First-principles data

formula & theory & remark & refractive index at 1550 nm \\
\hline
Ge₁₄Sb₂₃Te₅₆Se₇ glass (at.%) & r2SCAN with HSE06's shift & a learned potential made the glass & 4.633 \\
Ge₁₇As₈Te₇₅ glass (at.%) & r2SCAN with HSE06's shift & a learned potential made the glass & 4.303 \\
As₄₃Sb₁₀Te₃₀Se₁₇ glass (at.%) & r2SCAN with HSE06's shift & a learned potential made the glass & 4.332 \\
As₃₅Se₃₄S₃₁ glass (at.%) & r2SCAN with HSE06's shift & a learned potential made the glass & 2.641 \\